Ca2AgCuS4 (C2/m) / HSE06 / electron effective mass: 0.27 m_e
monoclinic CuTaO<sub>3</sub> (C2/m) / PBEsol / static dielectric constant: 13.4